Computed values

Crystal & Symmetry & Functional & Result \\
\hline
BePrSi & P6_3/mmc & GGA-PBE & theoretical density 5.03 g/cm³; energy above the convex hull of competing phases -53 meV per atom; density of states at the Fermi level 0.59 per eV per atom \\
Bi2La5KSe6 & C2 & r²SCAN & theoretical density 6.48 g/cm³; cohesive energy Ec 4.79 eV/atom \\
DyRh3IrPb & R3m & r²SCAN & theoretical density 13.77 g/cm³; energy above the convex hull of competing phases 79 meV per atom; density of states at the Fermi level 0.94 per eV per atom \\
AuLaO & P4/nmm & r2SCAN+rVV10 & theoretical density 9.59 g/cm³; energy above the convex hull of competing phases 6 meV per atom; cohesive energy Ec 6.03 eV/atom \\
Rb3LuBr6 & R-3c & r2SCAN+rVV10 & theoretical density 4.06 g/cm³; energy above the convex hull of competing phases 12 meV per atom; cohesive energy Ec 3.66 eV/atom \\
Fe2MnGe & Fm-3m & r²SCAN & theoretical density 8.18 g/cm³; energy above the convex hull of competing phases 129 meV per atom; cohesive energy Ec 4.10 eV/atom; density of states at the Fermi level 0.58 per eV per atom \\
SnBeLu & P6_3/mmc & r²SCAN & theoretical density 8.44 g/cm³; energy above the convex hull of competing phases 88 meV per atom; cohesive energy Ec 4.20 eV/atom; density of states at the Fermi level 0.37 per eV per atom \\
LaCCl & C2/m & r2SCAN+rVV10 & theoretical density 4.46 g/cm³; energy above the convex hull of competing phases 33 meV per atom; cohesive energy Ec 5.96 eV/atom; density of states at the Fermi level 0.34 per eV per atom \\
Zr2Co2PbTe & I-42d & r²SCAN & theoretical density 9.24 g/cm³; energy above the convex hull of competing phases -32 meV per atom; cohesive energy Ec 4.84 eV/atom \\
Nb2HgO6 & Pbcn & r²SCAN & theoretical density 6.95 g/cm³; energy above the convex hull of competing phases 5 meV per atom; cohesive energy Ec 5.72 eV/atom \\
Bi4Au3Ce3 & I-43d & r2SCAN+rVV10 & theoretical density 11.35 g/cm³; energy above the convex hull of competing phases -76 meV per atom; cohesive energy Ec 4.30 eV/atom \\
bismuth oxytelluride (Bi2O2Te) & I4/mmm & r²SCAN & theoretical density 9.41 g/cm³; energy above the convex hull of competing phases -9 meV per atom; cohesive energy Ec 3.44 eV/atom \\